In the lab, Al2O3 (phase not stated) shows an electron affinity of 1 eV. With LDA, we obtain for a (001)-oriented surface of theta-alumina (d_slab = 10.9 Å) a conduction band minimum below the vacuum level of 3.99 eV.
Calculations on a (11-20)-oriented surface of ZnGeCSe [R3m] (d_slab = 3.5 Å) with vdW-DF2 yield a conduction band minimum below the vacuum level of 3.74 eV.